crystal; space group; case; experiment; functional; remark; result
GdMn2Si2; I4/mmm; (001) in-plane biaxial strain of +1.6%; -; GGA-PBEsol; -; average volume per atom 15.6 A^3/atom
MgCd2ZnS4; P-42m; -; -; HSE06 hybrid DFT; -; calculated band gap 2.85 eV
C14 TiCr2; P63/mmc; -; -; r2SCAN+rVV10; -; formation energy per atom 0.09 eV per atom
Cr; Im-3m; (001) in-plane biaxial strain of -0.5%; -; TPSS; -; "density of states N(E) averaged over approximately E_F ± 0.2 eV 0.676 states/eV per atom; mean Fermi velocity ⟨v_F⟩ 5.433 10⁵ m/s; E_strain 1.086 meV per atom; average in-plane stress (σ_xx + σ_yy)/2 (tensile > 0) -3.031 GPa"
BaSbO3; C2/m; +1.5% axial strain in the [001] direction; -; GGA-PBEsol; doubtful; electron effective mass 0.26 m0
Nb6AgHg3; Amm2; -; -; GGA-PBEsol; -; calculated band gap 0.00 eV
MnTiF6; Fm-3m; -; -; GGA-PBEsol; -; magnetization M 0.62 Bohr magnetons per atom
SiC; P3m1; -1% axial strain in the [1-100] direction; unstrained SiC (phase not stated): refractive index 2.6 (at 1550 nm); EV93; -; "photon energy at which the absorption coefficient reaches 10 μm⁻¹ 4.769 eV; reflectivity R(λ = 589 nm) 21.40 %; refractive index at 589 nm 2.722; k at 589 nm 0.000; refractive index at 193 nm 3.957; k at 193 nm 1.545"
CdZn4Se5; I4/mmm; -; -; r2SCAN meta-GGA; -; "density 6.456 g cm⁻³; mean nearest-neighbour (NN) spacing 2.626 Å; a 3.833 Å; c-axis length 26.91 Å; mean bond length between the Cd site and its 6 nearest neighbours 2.751 Å"
Mg3Y3Au2Cu; P-62m; (11-20) in-plane biaxial strain of +1.2%; -; r2SCAN meta-GGA; -; "density of states N(E) averaged over approximately E_F ± 0.2 eV 0.721 states/eV per atom; E_strain 1.977 meV per atom; average in-plane stress (σ_xx + σ_yy)/2 (tensile > 0) 1.193 GPa"
Cs2CuMnI5Cl; Fmm2; up-up-down magnetic order; -; BEEF-vdW; -; "highest spin magnetic moment among all atomic sites 3.955 Bohr magnetons; relative total energy (ferromagnetic start = 0) 3.521 meV per Mn atom"
AsTe; Fm-3m; -; -; r2SCAN meta-GGA; -; average volume per atom 25.7 A^3/atom
Fe2Co4Si3Ge; Pmm2; +2% axial strain in the [001] direction; -; r2SCAN meta-GGA; -; calculated band gap 0.00 eV
Ba2CaSe2F2; P-4m2; -; -; SevenNet-0+D3(BJ) (machine-learned potential); without LO-TO splitting; highest Γ-point phonon frequency 314 cm^-1
Ba4Au2BiP; Pmmm; +3.38% shear strain between [001] and [010]; -; r2SCAN meta-GGA; -; calculated minimum direct band gap 0.801 eV
Sn3Pb4SeTe6; C2/m; -; -; PET-OMat-S (machine-learned potential); -; lowest Γ-point phonon frequency excluding acoustic modes (imaginary reported as negative) -72.76 cm^-1